Formula	Space group	Case	Functional	Electron affinity (EA) [eV]
GaAlO3	R-3	(11-20) surface, 9.8 Å film	DFT-LDA	5.11